First-principles data

compound	symmetry	system	theory	remark	result
rutile TiO2 supercell (8 formula units) with 1 Ge substituting for Ti	-	(110) film at +2% biaxial strain, space group Cm, the ideal rutile cell's axes a ≤ b	PBEsol	not checked against measurements; functionals disagree on whether it's polar; for one orientation of the dopants; the soft mode is very sensitive to the pseudopotentials; the cell is polar, so this may be a frozen ferroelectric's response; undoped rutile TiO2 comes out much too soft; includes local shifts around the defects	ionic polarization from formal charges 9.5 μC/cm²
ZnGaInO4	P2/m, No. 10	O_i-Al_Ga associate, row-ordered Ga/Zn, charge state 0, at the O site coordinated to 1 Ga (1.94 Å) and 3 In (2.21–2.23 Å)	r2SCAN	-	Bader charge of O (mean over 2 atoms 3.4 Å from the defect's centre) -1.28 e; Bader charge of In (mean over 2 atoms 3.5 Å from the defect's centre) 1.94 e; Bader charge of Ga (one atom 3.5 Å from the defect's centre) 1.94 e; Bader charge of Zn (mean over 2 atoms 3.8 Å from the defect's centre) 1.33 e; Bader charge of O (one atom 3.9 Å from the defect's centre) -1.28 e; Bader charge of O (mean over 2 atoms 4.2 Å from the defect's centre) -1.31 e
amorphous Al2O3 surface at a coverage of 7.2 F atoms per nm²	-	surface Al atom (bonded to F and 4 O, and to N of the adsorbate; 1.7 Å below the adsorbate-free surface's top heavy atom) beside intact adsorbed NH3, surface coverage 0.90 nm⁻²	PBEsol ΔSCF on r2SCAN+rVV10 geometries	its lab check passed, but had no case like this; one small patch, and a learned potential made the glass; the surface is metastable, as it has a lower form; a bond of the surface opens	core-level Al 2p3/2 binding-energy shift (relative to the substrate's own line) 0.49 eV
amorphous phase of In-Ga-Zn-O with 5:1:3 cation stoichiometry	-	Ga atom (bonded to 4 O; 2.78 Å from the defect) at an O vacancy holding one H (charge +1; as H on metal; the missing O was bonded to 2 In, 1 Ga and 1 Zn; nearest metals In at 2.0 Å, In at 2.2 Å, Zn at 2.5 Å, Ga at 2.8 Å and Zn at 3.6 Å)	LAK on r2SCAN geometries	such values missed their lab check; a learned potential made the glass; the structure isn't a minimum in HSE06	quadrupole coupling C_Q of ⁷¹Ga 17.8 MHz
aqueous Si-N bond scission in Si(NH2)3-NH2 (a cluster representing silicon nitride) by H3PO4 in the presence of H3O⁺	-	3 extra explicit H2O, [preassociated etchant] = 1 M, associative mechanism	PBE0-D3(BJ)/SMD//B3LYP-D4	this method missed its lab check; probably overstates the barrier, as another protonated group would leave first; ωB97M-V's Si-N barriers are far below those from measured etch rates	Gibbs energy barrier at 25 °C (largest rise from the reactants or any minimum reached first, even off the path) 87.6 kJ/mol; log10 of the Eyring rate per bond in s⁻¹ (25 °C, 1 mol/L of preassociated etchant) -2.6
the gas-phase dissociative electron attachment e⁻ + Hf(OtBu)4 → Hf(OtBu)3 + OtBu⁻	-	-	ωB97M-V//ωB97X-D3(BJ)	not checked against measurements	thermochemical threshold energy at 0 K 3.52 eV
single Ir adatom at an Ni-substituted A-type step of Ir(111), with every second edge atom replaced by Ni	-	-	r2SCAN+rVV10	this method missed its lab check on metal adatoms; the adatom is metastable, as it's lower once it enters or rearranges the surface; the slab's magnetism may be an artefact; the added element's arrangement is assumed	adsorption energy at the step's foot, from the free atom (negative if bound) -6.950 eV
Sc- and Ta-codoped o-Hf0.5Zr0.5O2 (Pca2₁), Sc at 3.12% and Ta at 3.12% of the cation sublattice	-	zero stress, single Hf15Zr15ScTaO64 SQS, homogeneous polarization switching via Pbcm, O ions crossing the cation planes	HSE06 on r2SCAN+rVV10 geometries	-	theoretical band gap (at the transition state) 5.35 eV